the reaction IrH(PF3)3* → Ir(PF3)3* + H* on Al/Ir-terminated IrAl(110) / r2SCAN+rVV10//rev-vdW-DF2 (remark: the same calculation in rev-vdW-DF2 missed its lab check) / activation barrier from the adsorbed reactant: 0.04 eV
pristine surface of amorphous InGaZnO4, C atom (in CH3; bonded to 3 H, and to Ga of the surface) of the adsorbed product of the step AlMe2* → AlMe* + Me* (earlier: AlMe3 monomer dissociates at its bond to Me), adsorbate coverage of 0.86 per nm² / PBEsol ΔSCF on r2SCAN+rVV10 geometries (remark: its lab check passed, but had no case like this; one small patch, and a learned potential made the glass; the product may have lower forms) / core-level C 1s binding energy (from the vacuum level of the adsorbate-free surface, calibrated to one measured line): 289.69 eV
Ge(111) with one Cl bonded to every outermost Ge atom, etch step (*Ge)3GeCl + H(g) → (*Ge)2GeHCl + *Ge• (H• breaking the Ge-Ge back bond), in-plane supercell area: 1.25 nm2 / r2SCAN+rVV10 (remark: this method missed its lab check on barriers; semilocal DFT tends to lower or remove radicals' barriers; the saddle may be that of another motion) / activation barrier (from the adsorbed state): 0.13 eV / transition-state energy (relative to the separated reactants): 0.07 eV / overall barrier (largest rise from any state to a later one): 0.13 eV
TiCpCl3 adsorbed on Al-terminated Al3Ti(110) / rev-vdW-DF2 (remark: this method missed its lab check on binding energies) / harmonic free energy of adsorption at 10 Pa (200 °C): 0.36 eV / harmonic free energy of adsorption at 10 Pa (300 °C): 0.62 eV / harmonic free energy of adsorption at 10 Pa (400 °C): 0.87 eV
O-precovered Ru(0001) (0.25 ML, hcp sites, 2×2), O atom (bonded to Ru, and to 2 Ru of the surface) of intact adsorbed RuO4, adsorbate coverage of 0.99 per nm² / r2SCAN+rVV10 (remark: partly dissociated, with a bond stretched by over 18%; at best metastable, as a reacted form is lower) / bond length O-Ru: 1.94 Å / shortest bond length O-Ru (to the surface): 2.08 Å / longest bond length O-Ru (to the surface): 2.09 Å / height above the adsorbate-free surface's top heavy atom: 0.5 Å
quartz (silicon dioxide) in P3_221, barium atom occupying a silicon lattice site (Ba_{Si}) / r2SCAN meta-GGA (remark: the spin is unsure; this charge state isn't settled) / local moment on the Ba atom (charge +1, in its PAW sphere): 0.00 μB
cyclo-C(CHC)CHCHCHCH_ads at the Co(0001) surface / r2SCAN+rVV10//rev-vdW-DF2 (remark: the same calculation in rev-vdW-DF2 missed its lab check; its magnetic state may differ from rev-vdW-DF2's) / formation energy (against CH4(g) and H2(g)): 8.18 eV
Rh_Ta in a-Ta50C25N25, mean value over the sites sampled / RPBE on r2SCAN geometries (remark: not checked against measurements; a learned potential made the glass; sites were chosen for an easy hop of the host's atom) / binding energy to a neighbouring Ta vacancy (positive if they attract): -0.52 eV
amorphous indium zinc oxide with an atomic In:Zn ratio of 1:1, O atom (bonded to 1 In and 3 Zn; 2.93 Å from the defect) at an O vacancy holding one H (charge +1; as H on metal; the missing O was bonded to 1 In and 3 Zn; nearest metals Zn at 1.9 Å, In at 1.9 Å, Zn at 2.1 Å, Zn at 2.6 Å and Zn at 3.3 Å) / HSE06 on r2SCAN geometries (remark: such values missed their lab check; a learned potential made the glass) / quadrupole coupling C_Q of ¹⁷O: 1.52 MHz
the aqueous cleavage of the Al-O bond of [Al(OH)3-OSi(OH)3]⁻ (a cluster model of a silicate of Al) by water, 3 further explicit waters, in pure water, hydrolysis / ωB97M-V/SMD//B3LYP-D4 (remark: this method missed its lab check; the change with temperature is unreliable; the metal has fewer neighbors than in many solids, so may react far more easily than its film; the metal may hold too few waters; ωB97M-V's barriers on metals are below measured ones; forms with a further bridge, which can be much lower, were left out) / Gibbs energy barrier at 80 °C (largest rise from the reactants or any minimum reached first): 84.4 kJ/mol / log10 of the Eyring rate per bond in s⁻¹ (80 °C, in pure water): 0.4 / Gibbs energy barrier at 160 °C (largest rise from the reactants or any minimum reached first): 101.3 kJ/mol / log10 of the Eyring rate per bond in s⁻¹ (160 °C, in pure water): 0.7
Ti3AlC–monoclinic HfO2–Ti3AlC junction with all three layers (001)-oriented, O atom (bonded to 3 Hf at 1.99 to 2.12 Å; 3.0 Å from the defect's centre; 4.3 Å into the monoclinic HfO2(001) from the electrode's outer plane) at Al on Hf's site (2.8 Å into the monoclinic HfO2(001) from the electrode's outer plane) in a stack / r2SCAN meta-GGA (remark: one small model of the interface; the stack's own moments are left out) / Bader charge of O (ground state): -1.33 e / gain of electrons on the atom with a core hole (in the bands within about 1 eV of the Fermi level): 0.00
tetragonal (P42/nmc) HfO2 with Y on 12.5% of the cation sites, Ce on 6.25% of the cation sites and compensating vacancies on 3.12% of the O sites, stress-free, one quasi-random Hf26Y4Ce2O62 cell / HSE06 on r2SCAN+rVV10 geometries (remark: the same calculation in r2SCAN+rVV10 missed its lab check; the polar phase is strongly distorted; the tetragonal cell is distorted, and is tetragonal only on average) / energy relative to the polar Pca21 phase: 3.6 meV per formula unit
Al2O3 (amorphous, 7.2 OH/nm²) with the adsorbate from O-H* + Ru(PhEt)(Et-chd) → O-Ru(PhEt)(Et-chd·H)*, reaction Ru(PhEt)(Et-chd·H)* + H2 → Ru(Et-chd·H)(H2)* + PhEt (with further changes of bonds), 1.11 nm² surface unit cell, gas-phase pressure of 10 Pa / transition-state theory on optB88-vdW//r2SCAN+rVV10 (remark: not checked against measurements; a higher saddle may lie on the way; a lower path may exist; one patch of a glass that a learned potential made; the slab has a lower form) / Arrhenius activation energy of the reaction from the adsorbed state (250 °C): 0.29 eV / log10 of the rate constant of the reaction from the adsorbed state in s⁻¹ (250 °C): 8.9 / log10 of the reaction probability per collision (250 °C): -3.4
gas-phase dissociative ionization e⁻ + InMe2(tBu) → InMe2⁺ + tBu + 2 e⁻ / B2GP-PLYP-D3(BJ)//ωB97X-D3(BJ) (remark: not checked against measurements) / thermochemical threshold energy at 0 K: 7.99 eV
the Σ77 (645)[11-2] symmetric tilt grain boundary in CsCl-type NiAl / RPBE (remark: not checked against measurements; a lower structure may exist; the cut leaves faces that lie above the crystal's plain ones; may depend on the cell's size) / work of separation: 2.93 J/m²
Hf0.5Zr0.5O2:Er (Pca2₁, 6.25% cation-site substitution, 1.56% of O sites vacant for charge balance), cell and ions relaxed to zero stress, single Hf15Zr15Er2O63 SQS cell / r2SCAN meta-GGA (remark: not checked against measurements) / mean optical permittivity: 4.80